First-principles data

1. Cs2SnAs2S6 [P-3m1]: r2SCAN+rVV10 nearest neighbours (As–S) 2.25 Å, nearest neighbours (Sn–S) 2.58 Å, nearest neighbours (Cs–As) 3.60 Å
2. TlIrIO6 [P312]: r²SCAN nearest neighbours (I–O) 1.94 Å, nearest neighbours (Ir–O) 1.99 Å, nearest neighbours (Tl–O) 2.82 Å
3. lithium nitridoferrate(II) [P-1]: r²SCAN nearest neighbours (Fe–N) 1.77 Å, nearest neighbours (Li–N) 1.95 Å
4. Li3VO4·8H2O [Pc]: r2SCAN+rVV10 nearest neighbours (O–H) 0.98 Å, nearest neighbours (V–O) 1.70 Å, nearest neighbours (Li–O) 1.88 Å